formula, symmetry, theory, HSE06 hole complexity factor, mh* in the lightest direction (HSE06) [m0], maximum effective mass of holes over all directions with the HSE06 hybrid functional [m0], HSE06 minimum direct VB1–VB2 splitting near the VBM [eV], assured valence-band Fermi surface complexity factor Nv*K* from HSE06, assured hole DOS mass mdh calculated with the HSE06 hybrid functional [m0]
Ag1 Al3 As2 Te2, #115, HSE, 2.3, 0.47, 3.44, 0.13, 0.8, 0.54
CuPt-ordered Ga0.5Al0.5As, #160, HSE, 1.4, 0.43, 0.57, 0.02, 1.4, 0.59